Simulation summary

ordered Mg0.25Hg0.75Te [P-43m] was studied in PET-MAD-S 1.6 (machine-learned potential), where its mean lattice thermal conductivity at 300 K equals 0.980 W/(m K) and its mean lattice thermal conductivity at 300 K with a single isotope of each element equals 0.982 W/(m K).
Within DFT (r2SCAN), LiAlF4 [Cmmm] (remark: doubtful: two programs disagree under PBEsol) is found to have a mean lattice thermal conductivity at 300 K of 11.46 W/(m K) and a mean lattice thermal conductivity at 300 K with a single isotope of each element of 11.50 W/(m K).
InAlSb2 [P3m1] was studied in PET-OMat-S (machine-learned potential), where its mean lattice thermal conductivity at 300 K equals 11.69 W/(m K), its lattice thermal conductivity across the c axis at 300 K equals 12.82 W/(m K), its lattice thermal conductivity along the c axis at 300 K equals 9.432 W/(m K) and its mean lattice thermal conductivity at 300 K with a single isotope of each element equals 11.79 W/(m K).
Within PET-OMAD-S (machine-learned potential), 2H-CuAlO2 (ε_[1-100] = -3%, uniaxial) is found to have a mean lattice thermal conductivity at 300 K of 52.14 W/(m K), a lattice thermal conductivity across the c axis at 300 K of 53.40 W/(m K), a lattice thermal conductivity along the c axis at 300 K of 49.63 W/(m K) and a mean lattice thermal conductivity at 300 K with a single isotope of each element of 52.81 W/(m K). In the lab, unstrained CuAlO2 (delafossite, R-3m) shows a thermal conductivity of 3.5 W/(m K) (298 K, bulk material).